## BrSbSe in P3m1, #156, P3m1-type order, 25% pairs of dissimilar atoms
rSCAN results
remark: doubtful: it includes the strain energy of another functional's geometry
E_f: -0.34 eV atom⁻¹